a T-phase (P42/nmc) Hf0.5Zr0.5O2 (112) film with 8 layers of metal ions and vacuum on both sides (indexed on a 3.6 × 3.6 × 5.2 Å cell, Hf and Zr in alternate planes, with 1 × (O replaced by 2 F) on each face per 37 Å² cell) was studied in r²SCAN+rVV10 (remark: not checked against measurements; the film left that phase as it relaxed, and what it became depends on the search), where its cation interlayer distance d_1,2, counted from the surface and averaged over the two sides of the slab equals 1.486 Å, its cation interlayer distance d_2,3, counted from the surface and averaged over the two sides of the slab equals 2.116 Å, its cation interlayer distance d_3,4, counted from the surface and averaged over the two sides of the slab equals 1.566 Å and its cation interlayer distance d_4,5, counted from the surface and averaged over the two sides of the slab equals 2.071 Å. Within r²SCAN+rVV10, a free-standing (010) slab of monoclinic (P21/c) ZrO2 with 4 cation layers (bare) (remark: not checked against measurements; the film left that phase as it relaxed, and what it became depends on the search) is found to have a cation interlayer distance d_1,2, counted from the surface and averaged over the two sides of the slab of 2.417 Å and a cation interlayer distance d_2,3, counted from the surface and averaged over the two sides of the slab of 2.758 Å.